Calculated properties

rSCAN run on Ge₅Si₃ (P3m1, no. 156), neutral interstitial O atom (Oᵢ), periodic cell with 48 atoms finished: computed largest eigenvalue gap in the neighborhood of the Fermi level = 0.402 eV, computed HOMO-LUMO energy gap ΔE_HL = 0.402 eV
HSEsol run on SrCaTi₂O₆ (I4̄2m, no. 121), neutral Ti-on-Ca antisite (Ti_Ca), periodic cell with 40 atoms (remark: doubtful: the moment doesn't fit the electron count, so bands are partly filled on this k-mesh) finished: computed largest eigenvalue gap in the neighborhood of the Fermi level = 2.326 eV, computed HOMO-LUMO energy gap ΔE_HL = 0.000 eV, total spin moment m_s of the cell = 1 Bohr magnetons, largest atomic spin magnetic moment = 0.706 Bohr magnetons
HSE06 run on Zr₃TiS₅Se₃ (P3m1, no. 156), substitutional Cl on the S site (Cl_S) (site 5 of 5), x_Cl = 6.67% finished: computed largest eigenvalue gap in the neighborhood of the Fermi level = 0.579 eV, computed HOMO-LUMO energy gap ΔE_HL = 0.000 eV
r²SCAN run on Cd2TeSe (P-4m2), In substituting for Cd, 1 in 16 finished: computed largest eigenvalue gap in the neighborhood of the Fermi level = 0.730 eV, computed HOMO-LUMO energy gap ΔE_HL = 0.000 eV
r²SCAN run on In₄GaP₅ (Imm2, no. 44), substitutional Se on the P site (Se_P) (next to 4 In), x_Se = 20% finished: computed largest eigenvalue gap in the neighborhood of the Fermi level = 0.718 eV, computed HOMO-LUMO energy gap ΔE_HL = 0.000 eV [measured: undoped Ga0.2In0.8P (alloy, F-43m): band gap 1.54 eV (single crystal, 300 K, direct, absorption)]
HSE06 run on rutile FeF2 (P42/mnm), neutral F vacancy, 24-atom cell (remark: doubtful) finished: computed largest eigenvalue gap in the neighborhood of the Fermi level = 1.640 eV
SCAN run on Be₄Se₃S (P4̄3m, no. 215), substitutional Bi on the S site (Bi_S), substitution level 1/4 finished: computed largest eigenvalue gap in the neighborhood of the Fermi level = 2.124 eV, computed HOMO-LUMO energy gap ΔE_HL = 0.000 eV
vdW-DF run on α-germanium(II) telluride, ε_biaxial = +1.6%, strain plane (0001) finished: computed largest eigenvalue gap in the neighborhood of the Fermi level = 0.447 eV, computed HOMO-LUMO energy gap ΔE_HL = 0.447 eV [measured: unstrained GeTe (R3m): optical gap 0.8 eV (crystalline, approximate absorption edge, probably Burstein-shifted above the true gap)]